According to PET-OMat-S (machine-learned potential), Rb2LiIrBr6 [P-3m1] has an E_form of -1.28 eV atom⁻¹.
At the vdW-DF-cx+SOC level, trigonal HfWS2Te2 [P3m1] shows a density of states within about 0.2 eV of the Fermi energy of 0.391 states/eV per atom.
According to PBEsol, CdSiN2 [I-42d] (remark: without LO-TO splitting) has a top zone-centre optical mode of 896 cm^-1.
According to r²SCAN, orthorhombic InGa2N2As [Imm2] (-0.75% (001) biaxial strain) has a mean atomic volume of 15.9 Å^3/atom.
According to r²SCAN, LiSr2NS [P4/mmm] has an electron effective mass of 0.30 m0.
According to SevenNet-0 (machine-learned potential), NbPdGa [P63/mmc] has an E_form of -0.49 eV atom⁻¹.
At the r²SCAN level, monoclinic MgCuGaSe3 [Cm] (remark: doubtful) shows a hole effective mass (harmonic mean over directions) of 0.816 m0.
At the MACE-MPA-0 (machine-learned potential) level, CaCdSe2 [P4/mmm] (remark: without LO-TO splitting) shows a top zone-centre optical mode of 185 cm^-1.